Calculated properties

Compound; Space group; Method; DOS(E_F) [per eV per atom]
BaZn; P63/mmc; r2SCAN+rVV10; 0.43
BiCrS2; P2/c; r²SCAN; 0.12
VFeSb; P-3m1; r²SCAN; 0.28
Mo2CoB2; P4/mbm; r²SCAN; 0.45
Ca4SnP; P4/mmm; r²SCAN; 0.19
La3Ge2; P4/mbm; r²SCAN; 0.54
BaLa2Ir; R3m; r²SCAN; 0.68
Rh2NiSn; Fm-3m; r²SCAN; 0.52
Ca3Pt6Si2; Im-3m; r²SCAN; 0.30